transition-state theory with Eckart tunneling on r2SCAN-D4//ωB97X-D3(BJ) run on gas-phase oxidative addition Mo(CH2CHCH2)Cp(CO) + NH3 → MoH(CH2CHCH2)(NH2)Cp(CO) (remark: the same calculation in ωB97M-V missed its lab check on rates; may be far slower at low pressure) finished: base-10 logarithm of the limiting high-pressure rate constant k∞ in cm³ molecule⁻¹ s⁻¹ at 100 °C = -15.8, base-10 logarithm of the limiting high-pressure rate constant k∞ in cm³ molecule⁻¹ s⁻¹ at 200 °C = -15.4, base-10 logarithm of the limiting high-pressure rate constant k∞ in cm³ molecule⁻¹ s⁻¹ at 300 °C = -15.1, base-10 logarithm of the limiting high-pressure rate constant k∞ in cm³ molecule⁻¹ s⁻¹ at 400 °C = -14.9
transition-state theory with Eckart tunneling on ωB97M-V//ωB97X-D3(BJ) run on gas-phase protolysis Ru(EtCp)2 + HI → Ru(EtCp)I + EtCpH, EtCpH: 1-ethylcyclopentadiene (remark: this method missed its lab check on rates) finished: base-10 logarithm of the limiting high-pressure rate constant k∞ in cm³ molecule⁻¹ s⁻¹ at 100 °C = -30.0, base-10 logarithm of the limiting high-pressure rate constant k∞ in cm³ molecule⁻¹ s⁻¹ at 200 °C = -25.9, base-10 logarithm of the limiting high-pressure rate constant k∞ in cm³ molecule⁻¹ s⁻¹ at 300 °C = -23.7, base-10 logarithm of the limiting high-pressure rate constant k∞ in cm³ molecule⁻¹ s⁻¹ at 400 °C = -22.2